We ran HSE12 on the (110) face of OsRb$_2$F$_6$ [Fm$\bar{3}$m, #225] (12.2 Å thick film) (remark: doubtful) and found that its theoretical band gap is 2.48 eV.
When In substituting for Si in SrAg2SiTe4 [I222] (1 in 4) is calculated with PET-OMAD-S+D3(BJ) (machine-learned potential), the substitution energy is -0.20 eV.
We ran PBEsol on the (100) face of Mn$_2$B (dimanganese boride) [I4/mcm, #140] (7.5 Å thick film) (remark: doubtful) and found that its work function is 3.72 eV.
We ran HSE06 on $\mathrm{Ga_{Si}}$ (site 4 of 6) in Sn$_2$Ge$_2$Si$_3$ [Cm, #8] (sublattice concentration 1/18) and found that its theoretical widest gap near the Fermi level is 0.348 eV and its theoretical gap between filled and empty levels is 0.000 eV.